DFT results

reaction Ru(EtCp)(dmpd)* → Ru(CH3C(CH2)CHC(CH2)CH2)(EtCp)* + H* on Ru(10-15) precovered with 5.9 NH per nm², 1.69 nm² cell, dmpd: 2,4-dimethylpentadienyl; harmonic transition-state theory on rev-vdW-DF2 (remark: this method missed its lab check on clean surfaces' barriers; the layer rearranges into a higher form than its reference, and a lower one may exist; the barrier may be far too high, as the path may not begin at the reactant's lowest pose; the search may have missed a lower arrangement of the layer; may be too fast, as any rise to the separated fragments isn't counted); log10 of the rate constant of the forward reaction in s⁻¹ at 200 °C 0.0; log10 of the rate constant of the forward reaction in s⁻¹ at 300 °C 2.2; log10 of the rate constant of the forward reaction in s⁻¹ at 400 °C 3.7
the reaction Mo(PhEt)2* → Mo(cyclo[C(CHCH3)CHCHCHCHCH])(PhEt)* + H* on Mo(321), PhEt: ethylbenzene; harmonic transition-state theory on optB88-vdW//rev-vdW-DF2 (remark: the same calculation in rev-vdW-DF2 missed its lab check on barriers; an adsorbate's ring lies on the surface, and has nearly left its metal); log10 of the rate constant of the forward reaction in s⁻¹ at 200 °C 8.4; log10 of the rate constant of the forward reaction in s⁻¹ at 300 °C 9.1; log10 of the rate constant of the forward reaction in s⁻¹ at 400 °C 9.6